HSEsol predicts that Au incorporated on the Ir sublattice (next to 6 Ir, 2 Ru and 5 Si) in RuIr3Si2 (space group #26) (1 in 12) has an electronic density of states near the Fermi level (within about 0.4 eV) of 0.308 states/eV per atom.
GGA-PBEsol predicts that neutral antisite Pt on the Al sublattice (next to 8 Rh) in Rh3PtAl4 (space group #123) (32-atom cell) has an electronic density of states near the Fermi level (within about 0.4 eV) of 0.394 states/eV per atom.